Computed values

Q: What does optB88-vdW//r²SCAN+rVV10 give for dimethylbis(methylcyclopentadienyl)hafnium adsorbed on a full inhibitor layer of acetylacetone (enol) (bound by Hacac + OH* → C5H7O2* + H2O; 3.3 per nm²), less one molecule per cell, on non-crystalline HfO2 with 6.7 surface OH groups per square nanometer (cell footprint 1.19 nm²) (remark: not checked against measurements; one patch of a glass that a learned potential made)?
A: The molecular adsorption energy (negative if bound) is -0.95 eV.

Task: estimate the r²SCAN+rVV10 result for the reaction MoCl5 → MoCl4* + Cl* at a full inhibitor layer of aniline (bound by aniline → C6H6N* + ½ H2; 3.9 per nm²) on bare Cu(100) (1.01 nm² cell) (remark: the inhibitors move aside, over an unknown barrier).
Answer: reacting Mo-Cl distance at the transition state 3.78 Å and reacting Cl-Cu distance at the transition state 2.28 Å

Q: What does transition-state theory on rev-vdW-DF2//r²SCAN+rVV10 give for the reaction C2H5O* → C2H4 + OH* at a full inhibitor layer of ethanol (bound by EtOH + OH* → C2H5O* + H2O; 5.7 per nm²) on OH-covered wurtzite CoO(0001) (5.7 bridging OH/nm²) as a model for the native oxide on Co (cell footprint 1.40 nm²) (remark: r2SCAN+rVV10 missed its lab check on layers' densities and losses; the initial surface has a lower form; the loss may only thin the layer; the reference surface relaxed to a lower form; this method nearly closes the oxide's gap; with estimated vibrations)?
A: The log10 of the net rate per site in s⁻¹, ignoring competing reactions (150 °C) is -8.4, the log10 of the net rate per site in s⁻¹, ignoring competing reactions (250 °C) is -4.2, the log10 of the net rate per site in s⁻¹, ignoring competing reactions (350 °C) is -1.4 and the log10 of the net rate per site in s⁻¹, ignoring competing reactions (450 °C) is 0.7.

Task: estimate the transition-state theory on rev-vdW-DF2//r²SCAN+rVV10 result for HfCl4 adsorbed on a full inhibitor layer of (tert-butyl)(dimethylamino)dimethylsilane (bound by SiMe2(tBu)(NMe2) → SiC8H20N* + ½ H2; 2.0 per nm²), less one molecule per cell, on bare W(110) slab (cell footprint 1.48 nm²) (remark: not checked against measurements; with estimated vibrations).
Answer: Arrhenius activation energy of molecular desorption (250 °C) 2.94 eV, log10 of the rate constant of molecular desorption in s⁻¹ (150 °C) -16.8, log10 of the rate constant of molecular desorption in s⁻¹ (250 °C) -10.0 and log10 of the rate constant of molecular desorption in s⁻¹ (350 °C) -5.5

Q: What does HSE06-D3(BJ)//r²SCAN+rVV10 give for the reaction N-H* + HfCp(NMe2)3 → N-Hf(NMe2)3* + CpH (HfCp(NMe2)3 = (cyclopentadienyl)tris(dimethylamido)hafnium) on (2×1)-reconstructed Si(100) with each dimer capped by one NH2 and one H (NH2 groups all on the same side of the row) (cell footprint 1.18 nm²) (remark: r2SCAN+rVV10 missed its lab check on barriers; a higher saddle may lie on the way; crowded by its periodic images)?
A: The activation barrier (from the adsorbed state) is 1.59 eV and the transition-state energy (relative to the separated reactants) is 0.77 eV.

Q: What does transition-state theory on r²SCAN+rVV10 give for MoO2Cl2 adsorbed on a full inhibitor layer of methanesulfonic acid (bound by MeSO3H → CH3SO3* + ½ H2; 5.6 per nm²), less one molecule per cell, on clean TiN(100) surface (cell footprint 1.78 nm²) (remark: not checked against measurements; its electronic state is in doubt; with estimated vibrations)?
A: The Arrhenius activation energy of molecular desorption (400 °C) is 1.81 eV, the log10 of the prefactor of molecular desorption in s⁻¹ (400 °C) is 19.1, the log10 of the rate constant of molecular desorption in s⁻¹ (250 °C) is 1.6, the log10 of the rate constant of molecular desorption in s⁻¹ (400 °C) is 5.5 and the log10 of the rate constant of molecular desorption in s⁻¹ (550 °C) is 8.0.

Task: estimate the transition-state theory on rev-vdW-DF2//r²SCAN+rVV10 result for the reaction O-H* + Ru(acac)3 → O-Ru(acac)2* + Hacac (Ru(acac)3 = tris(acetylacetonato)ruthenium) at a full inhibitor layer of acetic acid (bound by AcOH + OH* → C2H3O2* + H2O; 0.7 per nm²) on model SiOCH: methylated a-SiO2, 2.8 Si-CH3 nm⁻², 1.4 OH nm⁻² (10 Pa gas pressure, 1.45 nm² cell) (remark: not checked against measurements; one patch of a glass that a learned potential made; the slab may have a lower form; with estimated vibrations).
Answer: log10 of the rate constant of desorption of the gaseous product in s⁻¹ (250 °C) 8.4

Q: What does r²SCAN+rVV10 give for the reaction Ru(tmm)(CO)3 → Ru(tmm)(CO)2* + CO* (Ru(tmm)(CO)3 = tricarbonyl(trimethylenemethane)ruthenium) on Mo(110), with half a layer of O in threefold hollows (2×1) (1.12 nm² cell) (remark: not checked against measurements)?
A: The reaction energy (from the separated reactants to the adsorbed products) is -1.22 eV.

Q: What does rev-vdW-DF2//r²SCAN+rVV10 give for the reaction RuCp2 → Ru(C5H5)* + C5H5* (RuCp2 = bis(cyclopentadienyl)ruthenium) on Ru(0001), with a full layer of H in fcc hollows (1.01 nm² cell) (remark: not checked against measurements)?
A: The reaction energy (from the separated reactants to the adsorbed products, with the surface annealed) is 0.28 eV.

Task: estimate the transition-state theory on ωB97M-V//r²SCAN+rVV10 result for the reaction Ru(dmpd)* + H2 → RuH* + Hdmpd on amorphous Si3N4 with 4.3 NH2 and 4.3 NH per nm², carrying the product of N-H* + Ru(dmpd)2 → N-Ru(dmpd)* + Hdmpd (1.16 nm² cell, gas at 10 Pa) (remark: not checked against measurements; a spin crossing wasn't calculated; its edge-sharing tetrahedra may be unusually reactive; one patch of a glass that a learned potential made; the precursor's own reaction is doubtful; the saddle covers only part of the step; the slab has a lower form).
Answer: Arrhenius activation energy of the reaction from the adsorbed state (250 °C) 0.91 eV, log10 of the rate constant of the reaction from the adsorbed state in s⁻¹ (250 °C) 4.9, log10 of the reverse rate constant in s⁻¹ (250 °C) 10.8 and log10 of the forward rate per site in s⁻¹, ignoring the reverse reaction (250 °C) -4.4